First-principles data

1. Nb [Im-3m], dissolved Li: r2SCAN meta-GGA (remark: this method missed its lab check on differences between solutes) equilibrium vacancy-mechanism diffusion activation energy Q, measured from its lowest-energy site 3.18 eV
2. tungsten (W) [Pm-3n, No. 223], Hf in solid solution: r2SCAN meta-GGA (remark: this method missed its lab check on differences between solutes) equilibrium vacancy-mechanism diffusion activation energy Q, measured from its lowest-energy site 6.94 eV
3. silver (Ag) [Fm-3m, No. 225], Bi in solid solution: optB86b-vdW on r2SCAN geometries (remark: the same calculation in r2SCAN missed its lab check on differences between solutes) equilibrium vacancy-mechanism diffusion activation energy Q, measured from its lowest-energy site 1.39 eV
4. osmium (Os) [P6_3/mmc, No. 194], Nb in solid solution: optB86b-vdW on r2SCAN geometries (remark: the same calculation in r2SCAN missed its lab check on differences between solutes) equilibrium vacancy-mechanism diffusion activation energy Q, measured from its lowest-energy site 6.22 eV